Computed values

LAK on r²SCAN geometries run on amorphous mixed oxide of indium, gallium and zinc in the atomic proportions 3:2:1, 12 Zn atoms, no defects, quench #3 (remark: such values missed their lab check; a learned potential made the glass) finished: absolute zinc-67 quadrupolar coupling C_Q averaged over all zinc atoms = 21.6 MHz, average absolute nuclear quadrupole coupling constant (C_Q) of ⁶⁷Zn for the 9 sites with 4-fold oxygen coordination = 24.1 MHz, average absolute nuclear quadrupole coupling constant (C_Q) of ⁶⁷Zn for the 3 sites with 5-fold oxygen coordination = 14.1 MHz